DFT-r2SCAN predicts that Ca3Ge5 (space group Cmcm) has a maximum ρλ over the transport axes of 37.0 ×10⁻¹⁶ Ω m².

r²SCAN+rVV10 predicts that hexagonal YInSeS (space group P-6m2, No. 187) has a conduction-band density-of-states effective mass of 0.86 m_e, an effective density of states in the conduction band at room temperature of 2e+19 cm⁻³, an energy separation to the next conduction band of 0.46 eV, an effective mass (holes) of 0.30 m_e, a hole DOS mass m_dh of 0.33 m_e and a valence-band effective DOS at room temperature of 4.7e+18 cm⁻³.